First-principles data

[optB86b-vdW+U] vanadium(III) oxide bromide (VOBr), 2D form: magnetization M = 0.7 μB per atom